First-principles data

## PtGeTe in P213
PET-MAD-S 1.6 (machine-learned potential) results
E_form: -0.5 eV per atom

## YSc3In2N6 in P3m1, +4.5% biaxial strain in the (10-10) plane
r²SCAN-L results
strain energy per atom: 54.88 meV atom⁻¹
average in-plane stress (tensile positive): 14.84 GPa

## C2HgN2S2 in C2/m
HSE06+D3 results
computed band gap: 3.5 eV

## MoCl6 in P-31m, at 0.5 GPa
PET-OMAD-S+D3(BJ) (machine-learned potential) results
lowest optical-branch frequency at the BZ center (negative for an imaginary mode): 86.26 cm-1

## WVN (tungsten vanadium nitride) in P2/m
DFT-PBEsol results
electrical resistivity at 300 K: 48 μΩ·cm

## Li2SiO3 in Cc
r²SCAN+D3(BJ)-ATM results
remark: doubtful
hole eff. mass (directional harmonic avg.): 7.093 m0

## CdHg2Zn2O5 in R3m
SCAN+rVV10 results
computed band gap: 0.0 eV

## Cu2HgS2Te in P3m1
DFT-r2SCAN results
V/N: 22 Å3/atom

## AuIn intermetallic in P4/nmm
DFT-r2SCAN results
average nearest-neighbor distance: 2.782 angstrom
unit-cell parameter a: 3.960 angstrom
lattice parameter c: 5.581 angstrom
average In-site bond length (10 nearest neighbors): 3.118 angstrom

## AgInTe2 in R-3m, on the lattice of AgBiTe2
DFT (LDA) results
remark: doubtful
density of states within about 0.2 eV of the Fermi energy: 0.572 states/eV per atom

## LuSeF in P4/nmm
r²SCAN+D3(BJ) results
static dielectric constant κ: 17

## MnVSe4 (manganese vanadium selenide) in P2/m
rVV10 results
V/N: 21 Å3/atom

## 2-MnP4 in P-1, +2% biaxial strain in the (010) plane
mTASK results
computed smallest valence-to-conduction band gap at the same k-point: 0.973 eV
measured: unstrained MnP4 (monoclinic 8-layer (8L), C2/c): band gap = 0.28 eV (single crystal, thermal gap, twice the resistivity activation energy, resistivity vs temperature)

## Y2PdRh in P4/mmm
DFT-HSE06 results
computed band gap: 0.0 eV

## PtTe in P42/mmc
mTASK results
density of states within about 0.2 eV of the Fermi energy: 0.066 states/eV per atom

## ordered Ga1.5In0.5S3 in R3
DFT-PBEsol results
lowest optical-branch frequency at the BZ center (negative for an imaginary mode): 69.94 cm-1